First-principles data

According to r2SCAN, HfIn2Br2I4 (C2/m) (+1.5% biaxial strain in the (100) plane) has a strain energy E_s of 1.104 meV atom⁻¹ and a mean in-plane stress σ_∥ (positive = tensile) of 0.312 GPa.

At the PBEsol level, Ba2Ru2AsPF2 (Imma) (+3% shear strain between [100] and [001]) shows a strain energy E_s of 2.102 meV atom⁻¹ and a σ_shear of 1.153 GPa.

According to SevenNet-0 (machine-learned potential), NaCl-type scandium monoselenide (-4.5% biaxial strain in the (111) plane, other dimensions held) has a strain energy E_s of 53.42 meV atom⁻¹ and a mean in-plane stress σ_∥ (positive = tensile) of -10.16 GPa.

At the MACE-MPA-0 (machine-learned potential) level, Si3GeC2 (Cmc21) (+1% uniaxial strain along [100]) shows a strain energy E_s of 0.637 meV atom⁻¹ and a σ (uniaxial, tension positive) of 1.536 GPa.

At the MACE-MPA-0 (machine-learned potential) level, Hf3Zr2N4 (hafnium zirconium nitride) (C2/m) (+1.2% biaxial strain in the (001) plane) shows a strain energy E_s of 4.742 meV atom⁻¹ and a mean in-plane stress σ_∥ (positive = tensile) of 4.723 GPa.

According to PET-OMat-S (machine-learned potential), the V-Au compound VAu4 (C2/m) (-0.8% biaxial strain in the (001) plane) has a strain energy E_s of 0.930 meV atom⁻¹ and a mean in-plane stress σ_∥ (positive = tensile) of -1.100 GPa.

At the vdW-DF2 level, MgAg2SnSe4 (magnesium silver tin selenide) (I-42m) (-0.75% biaxial strain in the (110) plane) shows a strain energy E_s of 0.661 meV atom⁻¹ and a mean in-plane stress σ_∥ (positive = tensile) of -0.454 GPa.

At the PET-OMat-S (machine-learned potential) level, the Fe-Pt-Ni compound Fe3PtNi4 (Pmmm) (+1% uniaxial strain along [100], other dimensions held) shows a strain energy E_s of 1.110 meV atom⁻¹ and a σ (uniaxial, tension positive) of 2.991 GPa.

According to r2SCAN, AgLi2AsSeS3 (Cm) (-2.4% biaxial strain in the (100) plane) has a strain energy E_s of 6.489 meV atom⁻¹ and a mean in-plane stress σ_∥ (positive = tensile) of -1.880 GPa.

At the MACE-MPA-0 (machine-learned potential) level, Fe5Pt2PdNi2 (P4/mmm) (+2.4% biaxial strain in the (100) plane) shows a strain energy E_s of 17.40 meV atom⁻¹ and a mean in-plane stress σ_∥ (positive = tensile) of 8.639 GPa.

According to PET-MAD-S 1.6 (machine-learned potential), CoPdNi2Si4 (cobalt palladium nickel silicide) (Pm) (+3% biaxial strain in the (001) plane) has a strain energy E_s of 17.87 meV atom⁻¹ and a mean in-plane stress σ_∥ (positive = tensile) of 7.142 GPa.

According to MACE-MPA-0+D3(BJ) (machine-learned potential), YScN2 (yttrium scandium nitride) (C2) (+2% biaxial strain in the (010) plane, other dimensions held) has a strain energy E_s of 15.18 meV atom⁻¹ and a mean in-plane stress σ_∥ (positive = tensile) of 8.916 GPa.

According to MACE-MPA-0 (machine-learned potential), the Nb-Mo compound NbMo6 (R-3m) (-1.2% biaxial strain in the (0001) plane) has a strain energy E_s of 5.450 meV atom⁻¹ and a mean in-plane stress σ_∥ (positive = tensile) of -4.641 GPa.

At the PET-OMat-S (machine-learned potential) level, the Fe-Pd-Mn compound Fe3Pd3Mn2 (Pmmm) (+1.6% biaxial strain in the (001) plane, other dimensions held) (remark: not the ground state) shows a strain energy E_s of 6.890 meV atom⁻¹ and a mean in-plane stress σ_∥ (positive = tensile) of 4.766 GPa.

At the PBEsol level, magnesium metasilicate (P2_1/c) (+3% biaxial strain in the (100) plane) shows a strain energy E_s of 9.139 meV atom⁻¹ and a mean in-plane stress σ_∥ (positive = tensile) of 4.226 GPa.

At the PET-OMat-S (machine-learned potential) level, the Ni-Cu-Zn compound Ni3Cu2Zn3 (Immm) (+3% biaxial strain in the (001) plane) shows a strain energy E_s of 17.69 meV atom⁻¹ and a mean in-plane stress σ_∥ (positive = tensile) of 7.307 GPa.

At the PBEsol+D3 level, Hg5MgS2Te4 (P3m1) (+1.2% biaxial strain in the (0001) plane) shows a strain energy E_s of 2.263 meV atom⁻¹ and a mean in-plane stress σ_∥ (positive = tensile) of 1.058 GPa.

According to PBEsol, the Mg-Ti-Fe compound MgTiFe4 (F-43m) (+0.5% uniaxial strain along [111]) (remark: doubtful) has a strain energy E_s of 0.227 meV atom⁻¹ and a σ (uniaxial, tension positive) of 1.282 GPa.

According to PET-OMat-S (machine-learned potential), U2RuGa8 (P4/mmm) (+0.8% uniaxial strain along [001]) (remark: not the ground state) has a strain energy E_s of 0.429 meV atom⁻¹ and a σ (uniaxial, tension positive) of 0.916 GPa.

According to rVV10, NbCoSe2 (P-4m2) (+1.2% biaxial strain in the (001) plane) has a strain energy E_s of 2.360 meV atom⁻¹ and a mean in-plane stress σ_∥ (positive = tensile) of 1.509 GPa.

At the MACE-MPA-0 (machine-learned potential) level, Ga5Al3P8 (gallium aluminum phosphide) (Amm2) (-2% uniaxial strain along [001]) shows a strain energy E_s of 1.919 meV atom⁻¹ and a σ (uniaxial, tension positive) of -1.436 GPa.

According to PET-OMat-S (machine-learned potential), the Fe-Ni-Cu compound FeNi9Cu2 (P4/mmm) (+1.2% uniaxial strain along [001]) has a strain energy E_s of 0.676 meV atom⁻¹ and a σ (uniaxial, tension positive) of 1.661 GPa.

According to PET-MAD-S 1.6 (machine-learned potential), PbFCl-type lanthanum fluorosulfide (+0.5% biaxial strain in the (001) plane) has a strain energy E_s of 0.444 meV atom⁻¹ and a mean in-plane stress σ_∥ (positive = tensile) of 0.738 GPa.

At the r2SCAN level, ZnSnGePAs (P1) (-1% biaxial strain in the (001) plane) shows a strain energy E_s of 1.977 meV atom⁻¹ and a mean in-plane stress σ_∥ (positive = tensile) of -1.459 GPa.